crystal; theory; result
H3C–SiH3 bond insertion by GeHCl; OrbMol (a learned potential, on PBE0 structures); "insertion barrier relative to separated reactants 102.60 kJ mol⁻¹; ΔE_rxn -111.17 kJ mol⁻¹; singlet-triplet energy difference of the attacking reactant 162.71 kJ mol⁻¹"
H3SiH2Si–GeH3 bond insertion by InI; CCSD(T) at the basis limit; "insertion barrier relative to separated reactants 165.33 kJ mol⁻¹; ΔE_rxn -2.53 kJ mol⁻¹; singlet-triplet energy difference of the attacking reactant 289.02 kJ mol⁻¹"
the insertion of Al(CH3) into H3C-SiH3; CCSD(T) (PySCF, jul-cc-pV(D+d)Z); "insertion barrier relative to separated reactants 148.20 kJ mol⁻¹; ΔE_rxn -95.54 kJ mol⁻¹; singlet-triplet energy difference of the attacking reactant 198.09 kJ mol⁻¹"
H3C–SnH3 bond insertion by SiH2; r2SCAN (Psi4); "insertion barrier relative to separated reactants -8.31 kJ mol⁻¹; ΔE_rxn -284.21 kJ mol⁻¹; singlet-triplet energy difference of the attacking reactant 47.08 kJ mol⁻¹"
the insertion of C(OH)(CH3) into H3C-GeH3; r2SCAN (PySCF); "insertion barrier relative to separated reactants 51.39 kJ mol⁻¹; ΔE_rxn -234.52 kJ mol⁻¹; singlet-triplet energy difference of the attacking reactant 83.94 kJ mol⁻¹"
H3C–SiH3 bond insertion by SiH(SiH3); CCSD(T) (PySCF, basis: jun-cc-pV(T+d)Z); "insertion barrier relative to separated reactants 43.94 kJ mol⁻¹; ΔE_rxn -219.25 kJ mol⁻¹; singlet-triplet energy difference of the attacking reactant 57.77 kJ mol⁻¹"
Al(OH) insertion into H3Sn-F; OrbMol (a learned potential, on PBE0 structures); "insertion barrier relative to separated reactants -26.75 kJ mol⁻¹; ΔE_rxn -154.55 kJ mol⁻¹"
H3Si–SiH2Cl bond insertion by SiH(OH); CCSD(T) at the basis limit; "insertion barrier relative to separated reactants 21.83 kJ mol⁻¹; ΔE_rxn -168.59 kJ mol⁻¹; singlet-triplet energy difference of the attacking reactant 169.08 kJ mol⁻¹"
the insertion of GeH(NH2) into H3Si-SiH3; CCSD(T) (PySCF, jul-cc-pV(D+d)Z); "insertion barrier relative to separated reactants 87.34 kJ mol⁻¹; ΔE_rxn -82.06 kJ mol⁻¹; singlet-triplet energy difference of the attacking reactant 183.70 kJ mol⁻¹"
H3Si–SiH3 bond insertion by Al(OH); ωB97M-V (PySCF, def2-TZVPD); "insertion barrier relative to separated reactants 151.21 kJ mol⁻¹; ΔE_rxn -49.06 kJ mol⁻¹; singlet-triplet energy difference of the attacking reactant 329.61 kJ mol⁻¹"
the insertion of Al(SH) into H3Si-GeH3; CCSD(T) at the basis limit; "insertion barrier relative to separated reactants 91.33 kJ mol⁻¹; ΔE_rxn -104.37 kJ mol⁻¹; singlet-triplet energy difference of the attacking reactant 232.27 kJ mol⁻¹"
H3Si–OSiH3 bond insertion by SiH(OH); OrbMol (a learned potential, on PBE0 structures); "insertion barrier relative to separated reactants 5.88 kJ mol⁻¹; ΔE_rxn -182.44 kJ mol⁻¹"
GaF insertion into ClH2Si-F; OrbMol (a learned potential, on PBE0 structures); "insertion barrier relative to separated reactants 130.27 kJ mol⁻¹; ΔE_rxn 61.31 kJ mol⁻¹"
H3C–SiH3 bond insertion by CH(SH); OrbMol (a learned potential, on PBE0 structures); "insertion barrier relative to separated reactants 34.18 kJ mol⁻¹; ΔE_rxn -273.59 kJ mol⁻¹; singlet-triplet energy difference of the attacking reactant 87.66 kJ mol⁻¹"
H3C–SiH3 bond insertion by C(OH)(CH3); OrbMol (a learned potential, on PBE0 structures); "insertion barrier relative to separated reactants 36.04 kJ mol⁻¹; ΔE_rxn -220.22 kJ mol⁻¹; singlet-triplet energy difference of the attacking reactant 135.38 kJ mol⁻¹"
H3C–SiH3 bond insertion by Al(NH2); CCSD(T) (Psi4, jul-cc-pV(D+d)Z); "insertion barrier relative to separated reactants 171.69 kJ mol⁻¹; ΔE_rxn -81.87 kJ mol⁻¹"